First-principles data

* Ga2AlB2Sb5 (Cm): r2SCAN mean electron mass 0.30 electron masses
* tetragonal PbSiN2 (I-42d), keeping the CaSiN2 lattice: PBEsol lowest optical phonon at the zone centre (negative if imaginary) -233.9 cm⁻¹
* hexagonal ZnZr4C2Sb (P-6m2), keeping the Zr4SnC2Sb lattice: HSE06 density of states within about 0.2 eV of the Fermi level 0.429 states/eV per atom
* tetragonal In2Ni3Ti (P4/mmm): PBEsol+SOC density of states within about 0.2 eV of the Fermi level 0.388 states/eV per atom
* SnGe5Pb2 (R3m): HSE12 density of states within about 0.2 eV of the Fermi level 0.219 states/eV per atom
* tetragonal YNa2Ba (P4/mmm), keeping the BaCa2Y lattice: MACE-MPA-0 (machine-learned potential) (remark: doubtful: it relaxed to a cell whose proportions differ from the given one's by over 8%; without LO-TO splitting) top optical phonon 130 cm⁻¹
* tetragonal InPd6Ti (P4/mmm): SCAN density of states within about 0.2 eV of the Fermi level 0.417 states/eV per atom
* tetragonal Ag2SiSn (P4/mmm), keeping the Ag2GaSn lattice: r2SCAN density of states within about 0.2 eV of the Fermi level 0.339 states/eV per atom, Drude plasma energy (mean over directions) 8.554 eV, Drude plasma energy (in the basal plane) 8.988 eV, Drude plasma energy (along c) 7.613 eV, resistivity times mean free path, ρλ (mean over directions) 8.948 10⁻¹⁶ Ω m², resistivity times mean free path, ρλ (in the basal plane) 8.079 10⁻¹⁶ Ω m²
* monoclinic TlSeO3F (P21/m): HSE06 hole mass (harmonic mean over directions) 1.489 m_e, highest zone-centre vibration of the computed cell 860.7 cm⁻¹
* monoclinic Co3KCs2Se6 (C2/m), biaxially strained by +1.2% in the (100) plane: HSE06 computed band gap 1.48 eV
* tetragonal Zn4As2IBr (I-4), biaxially strained by +1.6% in the (100) plane: PBEsol (remark: doubtful) static permittivity 15.0
* CoAl2 (Cmcm): r2SCAN volume 12.6 Å³ per atom
* orthorhombic NbCsS3 (Amm2): HSE06 mean electron mass 0.73 electron masses
* rhombohedral AuRbF6 (R-3m): optPBE-vdW elastic Debye temperature 166.6 K
* rhombohedral ZnCd3STe3 (R3m), biaxially strained by -3% in the (11-20) plane: HSE06 volume 30.1 Å³ per atom
* cubic CuAuScMg (F-43m), keeping the MgScIrCu lattice: revTPSS density of states within about 0.2 eV of the Fermi level 0.519 states/eV per atom, mean Fermi velocity 6.174 10⁵ m/s